Q: What does r2SCAN+rVV10 give for amorphous 48.5HfO2·15.2La2O3·30.3TiO2·6.1Al2O3 (remark: a learned potential made the glass)?
A: The density is 6.717 g/cm³, the Young's modulus is 117 GPa, the mean coordination of the cations is 6.19, the mean bond length is 2.164 Å and the formation energy is -3.62 eV/atom.